DFT results

a-SiO₂ surface at a free OH coverage of 1.4 per nm², one impact of a neutral 50 eV Ar atom, incident along the normal, aimed at a point 0.1 Å from the highest Si atom, on a line that passes 1.28 Å from O at the top and 1.96 Å from H 0.1 Å above the top, slab at 0 K by PBEsol on r2SCAN geometries (remark: not checked against measurements; the slab is thin for this impact; one trajectory, not a mean; a learned potential made the glass) => net energy change of the relaxed slab plus any departed species at rest, relative to the pristine slab and the free projectile 4.70 eV
β-trisilicon tetranitride, Hf_Si-C_Si pair, spin magnetic moments of 0 and 1 μB in charge states -2 and -3, respectively by r²SCAN (remark: it has rearranged away from the named sites) => mass-weighted lattice relaxation ΔQ between the -2 and -3 charge states 1.24 amu^½ Å, maximum atomic displacement between charge states -2 and -3 0.14 Å
bare Cu(100), N atom (in H8NSi3; bonded to 3 Si, and to Cu of the surface) of reacted trisilylamine (split into H8NSi3 (on Cu) and H (on Cu)), coverage 0.99 per nm² by r2SCAN ΔSCF on r2SCAN+rVV10 geometries (remark: not checked against measurements; other products may be lower) => EB(N 1s) + Φ(adsorbate-free surface) − EB(N 1s of N bonded to 3 Si in gas-phase SiH₃(NSi₂H₆)) -1.40 eV, initial-state N 1s binding energy shift (vs. N bound to 3 Si in gaseous SiH₃(NSi₂H₆), work function of the adsorbate-free surface added) 1.32 eV, final-state (FS) term of the N 1s CLS (ref. N bound to 3 Si in SiH₃(NSi₂H₆) gas, adsorbate-free surface WF added) -2.72 eV
a-InZnO (In:Zn = 2:1), O atom (bonded to 3 In; 3.74 Å from the defect) at an O vacancy (charge 0; the missing O was bonded to 3 In; nearest metals In at 1.7 Å, In at 2.3 Å, In at 2.5 Å, In at 3.0 Å and In at 3.2 Å) by LAK on r2SCAN geometries (remark: such values missed their lab check; a learned potential made the glass; the structure isn't a minimum in HSE06) => C_Q (e²qQ/h) of ¹⁷O 5.29 MHz
initially bare Al(111), then modified (added Br: 7.3 per nm²), recoil ejection of AlBr2 from the surface, kick along the outward normal to the group AlBr2 as a whole, which has 2 Al-Br bonds to the surface and whose Al lies 1.27 Å below the highest atom, 0.83 nm² cell at 0 K, one trajectory after a recoil of 3.434 eV, the departing fragment being the kicked atoms with any ligands that hung on them, less any that have broken away by r2SCAN molecular dynamics => restoring force on the departing fragment at 31.23 fs 2.12 eV/Å, restoring force on the departing fragment at 62.4 fs 2.52 eV/Å, restoring force on the departing fragment at 113.05 fs 2.09 eV/Å
layer of F atoms on the Al/Cu-terminated (001) facet of η2-CuAl (lattice axes ordered b < c < a), 1.23 nm² surface supercell by rev-vdW-DF2 (remark: not checked against measurements; the surface itself rearranges; at best metastable in rev-vdW-DF2; may be far too high, as forms that rebuild the surface were set aside) => mean reaction energy per adsorbate for forming the adlayer from F₂(g), at 10.6 nm⁻² -4.32 eV, mean reaction energy per adsorbate for forming the adlayer from F₂(g), at 13.0 nm⁻² -4.22 eV
w-aluminium nitride, C_N-C_N pair, charge -1, spin 1/2, about Cs symmetry, nucleus: Al with 1 C at 1.91 Å and 3 N at 1.91 to 1.93 Å, 1.91 Å from the atom with the most spin by r2SCAN on HSE06 geometries (remark: the isotropic part lacks core polarization) => a_iso(²⁷Al) 10.0 MHz, ²⁷Al dipolar hyperfine coupling b (A∥ = a_iso + 2b) 1.90 MHz
amorphous In-Ga oxide (In:Ga = 3:1), In atom (bonded to 6 O; 3.48 Å from the defect) at an O vacancy holding one H (charge -1; as H on metal; the missing O was bonded to 2 In and 2 Ga; nearest metals Ga at 1.8 Å, In at 2.3 Å, In at 2.6 Å, Ga at 3.4 Å and Ga at 3.5 Å) by r²SCAN (remark: not checked against measurements; a learned potential made the glass; the structure isn't a minimum in HSE06; it may ionize in a larger cell; metals trap two of the electrons, and in HSE06 such forms are almost never as stable as charge +1; includes a lasting rearrangement of the glass; without the cell's charged background, about 0.2 eV higher per unit of positive charge; with the core hole its sign may differ) => initial-state In 1s binding energy relative to the average for indium in the defect-free film -0.39 eV, In 1s binding energy shift without final-state effects, relative to the same atom in the absence of the defect 0.00 eV